{"compound": "SnOS", "space_group": "P213", "system": "(001) surface, 11.5 Å film", "method": "revTPSS", "ionization potential [eV]": 6.28}
{"compound": "KCaCO3F(11-20)", "space_group": "P-6m2, No. 187", "system": "film thickness 5.2 Å", "method": "r2SCAN+D3(BJ)-ATM", "ionization potential [eV]": 5.96}